crystal	space group	theory	remark	B/G ratio	P-wave velocity VP [km/s]	transverse speed of sound [km/s]	average elastic wave velocity vm [km/s]	θ_Debye [K]	minimum lattice thermal conductivity [W m-1 K-1]
La2MgSn2	P4/mbm	r2SCAN meta-GGA	metallic, and in good metals electrons carry most of the heat	1.49	4.23	2.52	2.79	266	0.53
In4Pd17Se4	#87	r2SCAN meta-GGA	metallic, and in good metals electrons carry most of the heat	3.01	3.87	1.85	2.09	242	0.64
Rh8W	#139	r2SCAN meta-GGA	metallic, and in good metals electrons carry most of the heat	1.78	6.14	3.48	3.87	479	1.3
AlNi4As3	#187	r2SCAN meta-GGA	metallic, and in good metals electrons carry most of the heat	2.91	5.47	2.65	2.98	369	1.0
La4In	P21/c	r2SCAN meta-GGA	metallic, and in good metals electrons carry most of the heat	3.96	2.60	1.13	1.28	118	0.26
Nb4AlTe8	#160	r²SCAN+rVV10	-	2.18	3.85	2.06	2.30	228	0.49
Ag2Sc7Te2	#44	r2SCAN meta-GGA	metallic, and in good metals electrons carry most of the heat	2.17	4.80	2.56	2.86	298	0.68
TiHfGe2Sb2	#99	r2SCAN meta-GGA	metallic, and in good metals electrons carry most of the heat	1.30	5.03	3.10	3.42	376	0.85
In2ZnAg	#38	r2SCAN meta-GGA	metallic, and in good metals electrons carry most of the heat	2.90	3.27	1.59	1.78	193	0.47
Hf3Rh2PdGaAl2	Amm2	r2SCAN meta-GGA	metallic, and in good metals electrons carry most of the heat	2.79	4.76	2.34	2.63	306	0.80
PtRuWV	#47	r2SCAN meta-GGA	metallic, and in good metals electrons carry most of the heat	2.02	5.67	3.10	3.45	423	1.1
CaK2P2O7	#14	r2SCAN meta-GGA	-	1.75	5.49	3.13	3.48	423	1.1
CrNdOS2	#12	r2SCAN meta-GGA	-	1.83	6.06	3.41	3.79	441	1.1
FeEr3Ge3	#63	r2SCAN meta-GGA	metallic, and in good metals electrons carry most of the heat	1.51	4.37	2.59	2.87	312	0.71
YMgRh2	Fm-3m	r2SCAN meta-GGA	metallic, and in good metals electrons carry most of the heat	2.36	4.95	2.58	2.88	331	0.84
C7H13NO2	#2	r²SCAN+rVV10	-	1.52	4.33	2.56	2.84	433	1.4